Within r²SCAN+rVV10, the reaction Si-N + H2O → Si-OH + H-N of one molecule with one Si-N bond in Si46N32C26H28 model of a-SiCN:H at 21 at% H (at one 1.81 Å bond picked as typical, with the attacked Si bonded to 3 N and 1 C, and the leaving N to 3 Si at angles of 113° and 121° to the bond, at the transition state) (remark: the glass is a bond-switching model; other bonds change too; the highest of 2 saddles) is found to have a d(Si–N) between the attacked and leaving atoms of 2.06 Å, a Si···O separation of the attacked centre and the guest molecule's O of 2.35 Å, a separation of the migrating hydrogen from the molecule-derived oxygen of 1.86 Å and a distance of the transferred hydrogen atom from the leaving nitrogen atom of 1.04 Å.
Within HISS, oxygen interstitial (O_i) in a-In-Ga-Zn-O with In:Ga:Zn = 3:2:1 (at a site where it rests at charge 0 as a peroxide ion, with O bonded to Ga at 1.94 Å, Ga at 2.00 Å, and O bonded to Zn at 1.97 Å, Zn at 2.35 Å) (remark: a learned potential made the glass; not checked against measurements, and a related check on crystals missed; a single hole may be bound too weakly; one site in one model) is found to have an effective electron–electron correlation energy U of -0.21 eV.
Within transition-state theory on r²SCAN+rVV10, the reaction O-H* + SiMe3(NMe2) → O-SiMe3* + HNMe2 (SiMe3(NMe2) = (dimethylamino)trimethylsilane) on hydroxylated hexagonal La2O3(0001) (10.0 OH/nm²) (1.20 nm² cell, gas at 10 Pa) (remark: this method missed its lab check on sticking probabilities; the slab has a lower form; the surface has many forms, and lower ones may exist) is found to have a lg(r_net / s⁻¹) per site, competing pathways excluded, T = 150 °C of -6.2, a lg(r_net / s⁻¹) per site, competing pathways excluded, T = 250 °C of -5.6, a lg(r_net / s⁻¹) per site, competing pathways excluded, T = 350 °C of -5.2 and a lg(r_net / s⁻¹) per site, competing pathways excluded, T = 450 °C of -4.9.
Within r²SCAN+rVV10 on r²SCAN geometries, cleavage through a sheet of Li on Rh sites in the (111) plane of Rh [Fm-3m] (4.0 Li per nm² or 1 per 4 primitive cells of the plane, neutral cell, cut between atomic planes 2.19 Å apart) (remark: the same calculation in r2SCAN missed its lab check) is found to have an E_seg per Li atom (bulk → relaxed cleavage surface, negative values weaken cohesion) of -0.49 eV and a relaxed (W_sep − W_sep,pure)/W_sep,pure of -5.9 %.
Within transition-state theory on r²SCAN+rVV10, the reaction Mo(CO)6 → Mo(CO)5* + CO* at a full inhibitor layer of C6H6 (bound by C6H6 → C6H5* + ½ H2; 2.6 per nm²), less one molecule per cell, on clean molybdenum (110) surface (1.54 nm² cell, gas at 10 Pa) (remark: not checked against measurements; no saddle was found; the products lie above the transition state; with estimated vibrations) is found to have a log10 of the site-normalised forward rate (s⁻¹) at 250 °C, reverse step neglected of 4.2.
Within RPBE ΔSCF on r²SCAN+rVV10 geometries, a Co atom (bonded to 7 C, and to Al of the surface) of intact adsorbed CoCp(CO)2 on clean NiAl(110) (coverage 1.08 per nm²) (remark: not checked against measurements; less sure for a transition metal in a compound) is found to have a core-level Co 2p3/2 binding-energy shift (relative to Co bonded to 7 C in gaseous CoCp(CO)2, after adding the adsorbate-free surface's work function) of -2.65 eV.
gaseous TeH(OMe) (name: hydrido(methoxo)tellurium) was studied in binary-encounter-Bethe (BEB) theory on Hartree-Fock orbitals with an ωB97M-V threshold (remark: not checked against measurements), where its total electron-impact ionization cross section at 70 eV equals 9.45 Å², its total electron-impact ionization cross section at 100 eV equals 9.04 Å², its total electron-impact ionization cross section at 200 eV equals 7.03 Å², its total electron-impact ionization cross section at 500 eV equals 4.07 Å² and its total electron-impact ionization cross section at 1000 eV equals 2.45 Å².
A Br-on-N substitution in AlN (charge +2, no free-carrier scattering, 1e20 defects/cm³, averaged over directions) was studied in r²SCAN + T-matrix and Boltzmann transport (remark: this method missed its lab check on dopants that give free carriers; the defect's scattering is probably a little low), where its phonon thermal conductivity at 300 K with mean free paths limited to 20 nm by boundary scattering equals 26.0 W/(m·K), its phonon thermal conductivity at 300 K with mean free paths limited to 100 nm by boundary scattering equals 49.0 W/(m·K) and its phonon thermal conductivity at 300 K with mean free paths limited to 1000 nm by boundary scattering equals 75.9 W/(m·K).
the reactant complex of the gas-phase reaction HfCp2Cl2 + HOSiH2OSiH2OH → Hf(OSiH2OSiH2OH)CpCl2 + CpH (singlet; path: direct proton transfer from the second OH; second reactant: a molecular model of a pair of neighbouring silanols; surface modeled: silica) was studied in ωB97X-D3(BJ), where its Hf–C separation for the bond that undergoes scission in the reaction equals 2.46 Å, its MBO(Hf–C) for the bond broken during the reaction equals 1.93, its H–O separation for the bond that undergoes scission in the reaction equals 0.97 Å, its Hf-O bond distance (bond that forms during the reaction) equals 3.97 Å, its hafnium-oxygen bond order from Mayer analysis for the bond that the reaction forms equals 0.05 and its H-C bond distance (bond that forms during the reaction) equals 3.11 Å.
the gas-phase electron–SnF2Br2 collision process yielding the SnFBr2⁺ fragment ion, a neutral F atom and 2 free electrons was studied in r²SCAN-D4//ωB97X-D3(BJ) (remark: not checked against measurements), where its thermochemical onset at 0 K equals 13.26 eV.
Within HSEsol, Ag on Si's site in α-quartz SiO2 [P3221] (in its lowest form at each charge) (remark: the supercell may bias an open shell's anisotropy; not checked against measurements) is found to have a min eig(P_ij), elastic dipole tensor, q = -2, E_F − E_VBM = 0 (positive for expansion) of 0.4 eV, a median eigenvalue of P_ij for q = -2 and E_F = E_v (positive = lattice expansion) of 2.4 eV and a most positive principal value of the elastic dipole tensor for charge state -2, Fermi level pinned at the VBM (positive for an expansive defect) of 9.2 eV.
Within r²SCAN+rVV10, wurtzite ZnO with Na on 25% of the cation sites and Ga on 25% of the cation sites (stress-free, one quasi-random Zn24Na12Ga12O48 cell) (remark: not checked against measurements; the gap is narrow, which makes responses unsure) is found to have a longitudinal acoustic velocity along c (open circuit) of 5.96 km/s.
RuO4 adsorbed on a full inhibitor layer of acetylacetone (enol) (bound by Hacac → C5H7O2* + ½ H2; 2.7 per nm²) on clean copper (111) surface (1.48 nm² cell, gas at 10 Pa) was studied in transition-state theory on r²SCAN+rVV10 (remark: not checked against measurements; the inhibitors move aside, over an unknown barrier; with estimated vibrations), where its log10(θ) at adsorption-desorption equilibrium for the intact molecule, 250 °C, reactions ignored equals 0.0.
Within r²SCAN+rVV10, a surface Si atom (bonded to 3 Co and 3 Si, and to O of the adsorbate; 0.1 Å below the adsorbate-free surface's top heavy atom) beside intact adsorbed MeOH on pristine CoSi2(111) terminated by a complete Si–Co–Si triple layer (coverage 0.91 per nm²) is found to have a shortest Si–Co bond of 2.26 Å, a longest Si-Co bond distance of 2.27 Å, a shortest Si–Si bond length of 2.55 Å, a longest Si-Si bond distance of 2.59 Å and a surface–adsorbate Si–O bond length of 1.91 Å.
Within r²SCAN+rVV10, O-deficient, La-doped monoclinic Hf0.5Zr0.5O2 (P21/c), 12.5% of cation sites holding La and 3.12% of O sites empty for charge neutrality (clamped to the polar phase's (001) plane at -2% biaxial strain, in its own lowest orientation, one quasi-random Hf14Zr14La4O62 cell) is found to have an effective CN of La of 6.5, a mean bond distance of La to its bonded neighbours of 2.379 Å, an effective CN of Hf of 6.3, a mean bond distance of Hf to its bonded neighbours of 2.103 Å, an effective CN of Zr of 6.4 and a mean bond distance of Zr to its bonded neighbours of 2.120 Å.
Within LAK on r²SCAN geometries, a Zn atom (neighbours O at 1.89, 1.89 and 1.94 Å; nearest metal Zn at 2.94 Å; 2.18 Å from the defect) at an O vacancy (charge +1; the missing O was bonded to 1 In, 1 Ga and 1 Zn; nearest metals Ga at 2.0 Å, Zn at 2.2 Å, In at 2.3 Å, In at 2.9 Å and Zn at 3.2 Å) in amorphous indium gallium zinc oxide with an atomic ratio of In:Ga:Zn = 2:1:3 (remark: not checked against measurements; a learned potential made the glass; the isotropic part lacks core polarization; this form is never the stable one in HSE06) is found to have a Fermi contact term a_iso for ⁶⁷Zn of 7.9 MHz, a ⁶⁷Zn hyperfine principal value (smallest in magnitude) of 3.7 MHz, a ⁶⁷Zn hyperfine tensor eigenvalue of second-largest magnitude of 5.3 MHz and a principal ⁶⁷Zn HFCC (largest in magnitude) of 14.7 MHz.